DFT results

We ran DFT-r2SCAN on In6Te4SeS3 (P1, No. 1) and found that its mean distance from Se to its 5 nearest neighbours is 2.867 Å.

When Ge5Se3S3 (Cm, No. 8) is calculated with DFT-PBEsol, the mean distance from Se to its 5 nearest neighbours is 2.693 Å and the mean distance from S to its 5 nearest neighbours is 2.624 Å.

We ran DFT-PBEsol on Sn3TeSeS2 (P-1, No. 2) and found that its mean distance from Se to its 5 nearest neighbours is 2.969 Å.

We ran DFT-PBEsol on Y4P4Te3Se (Cm, No. 8) and found that its mean distance from Se to its 5 nearest neighbours is 3.033 Å and its mean distance from Te to its 5 nearest neighbours is 3.059 Å.

We ran rev-vdW-DF2 on MoLa4SeS2Te8 (Cm, No. 8) and found that its mean distance from Se to its 5 nearest neighbours is 3.092 Å and its mean distance from Mo to its 5 nearest neighbours is 2.827 Å.